crystal	space group	theory	remark	magnetic moment [μB per atom]
AgCd4Te5	Imm2	PBE	-	0.00
SrLaAl6	Amm2	r2SCAN	-	0.00
LaAuAs2	Pnma	r²SCAN+rVV10	-	0.00
CdP2H6I2	P2_1/c	r²SCAN+rVV10	-	0.00
CsTaNbS4	Pm	r2SCAN	-	0.00
PrZrGe	I4/mmm	r²SCAN+rVV10	4f moments left out	0.53
Rh3TlB2	R-3m	r²SCAN+rVV10	-	0.00
NaYCdF6	Imm2	r2SCAN	-	0.00